{"formula": "Au3TaTe4", "sg": "P-43m", "case": "temperature: 300", "xc": "derived from AMSET without the carriers' screening of phonons (r2SCAN's bands fitted to HSE06's, with spin-orbit coupling), and from the phonons' Boltzmann equation (r2SCAN+rVV10)", "peak p-type ZT at 300 K with the calculated lattice thermal conductivity": 0.22}